Simulation summary

Task: estimate the LDA result for ZrIr2 intermetallic (space group No. 227) (remark: doubtful: it includes the strain energy of another functional's geometry).
Answer: formation energy -0.7 eV/atom

Task: estimate the r2SCAN+SOC result for Y7LuC3N (space group No. 160).
Answer: electronic density of states near the Fermi level (within about 0.4 eV) 0.670 states/eV per atom

Task: estimate the r2SCAN50 result for CsSnBiBr6 (cesium tin bismuth bromide) (space group No. 163).
Answer: calculated band gap 5.5 eV

Q: What does HSE06 give for the neutral La vacancy in LaYCu2O2Te2 (space group No. 99) (32-atom supercell)?
A: The calculated widest DOS gap near the Fermi level EF is 1.865 eV and the calculated HOMO-LUMO energy gap ΔEHL is 0.000 eV.